DFT results

When Nb2V4Au3C3 in C2/c is calculated with r²SCAN, the states at the Fermi level per eV per atom of its element (Nb 4d) is 0.90, the states at the Fermi level per eV per atom of its element (V 3d) is 1.24, the states at the Fermi level per eV per atom of its element (Au 5d) is 0.19 and the states at the Fermi level per eV per atom of its element (C 2p) is 0.077. When tetragonal Ca2FeAgN in P4/mmm, No. 123 is calculated with r²SCAN, the states at the Fermi level per eV per atom of its element (Ca 3d) is 0.82, the states at the Fermi level per eV per atom of its element (Fe 3d) is 0.86, the states at the Fermi level per eV per atom of its element (Ag 4d) is 0.025 and the states at the Fermi level per eV per atom of its element (N 2p) is 0.14. When orthorhombic TiW5Cr6 in Immm, No. 71 is calculated with r²SCAN, the states at the Fermi level per eV per atom of its element (Ti 3d) is 0.34, the states at the Fermi level per eV per atom of its element (W 5d) is 0.16 and the states at the Fermi level per eV per atom of its element (Cr 3d) is 0.46. When tetragonal NbNi9Ge2 in P4/mmm, No. 123 is calculated with r²SCAN, the states at the Fermi level per eV per atom of its element (Nb 4d) is 0.26, the states at the Fermi level per eV per atom of its element (Ni 3d) is 0.33, the states at the Fermi level per eV per atom of its element (Ge 4s) is 0.004 and the states at the Fermi level per eV per atom of its element (Ge 4p) is 0.31. When orthorhombic LaFe2Al in Pmma, No. 51 is calculated with r²SCAN, the states at the Fermi level per eV per atom of its element (La 5d) is 0.63, the states at the Fermi level per eV per atom of its element (La 4f) is 0.073, the states at the Fermi level per eV per atom of its element (Fe 3d) is 0.52 and the states at the Fermi level per eV per atom of its element (Al 3p) is 0.29. When Co4Ni5 in I4/m is calculated with r²SCAN, the states at the Fermi level per eV per atom of its element (Co 3d) is 0.76 and the states at the Fermi level per eV per atom of its element (Ni 3d) is 0.92. We ran r²SCAN on monoclinic Y4W2Al3C3 in C2/c, No. 15 and found that its states at the Fermi level per eV per atom of its element (Y 4d) is 0.51, its states at the Fermi level per eV per atom of its element (W 5d) is 0.83, its states at the Fermi level per eV per atom of its element (Al 3p) is 0.27 and its states at the Fermi level per eV per atom of its element (C 2p) is 0.18. When orthorhombic PdZn4 in Cmmm, No. 65 is calculated with r²SCAN, the states at the Fermi level per eV per atom of its element (Pd 4d) is 0.17 and the states at the Fermi level per eV per atom of its element (Zn 3d) is 0.005. When orthorhombic Ru2ZnSi in Cmcm, No. 63 is calculated with r²SCAN, the states at the Fermi level per eV per atom of its element (Ru 4d) is 0.66, the states at the Fermi level per eV per atom of its element (Zn 3d) is 0.015 and the states at the Fermi level per eV per atom of its element (Si 3p) is 0.095. We ran r²SCAN on tetragonal MgAg2Au9 in P4/mmm, No. 123 and found that its states at the Fermi level per eV per atom of its element (Ag 4d) is 0.031 and its states at the Fermi level per eV per atom of its element (Au 5d) is 0.087. When monoclinic W2Rh2Pt in C2/c, No. 15 is calculated with r²SCAN, the states at the Fermi level per eV per atom of its element (W 5d) is 0.75, the states at the Fermi level per eV per atom of its element (Rh 4d) is 0.55 and the states at the Fermi level per eV per atom of its element (Pt 5d) is 0.37. When tetragonal LaIr4In2Ge4 in I-42m, No. 121 is calculated with r²SCAN, the states at the Fermi level per eV per atom of its element (La 5d) is 0.35, the states at the Fermi level per eV per atom of its element (La 4f) is 0.061, the states at the Fermi level per eV per atom of its element (Ir 5d) is 0.32, the states at the Fermi level per eV per atom of its element (In 5s) is 0.015, the states at the Fermi level per eV per atom of its element (In 5p) is 0.22 and the states at the Fermi level per eV per atom of its element (Ge 4s) is 0.017.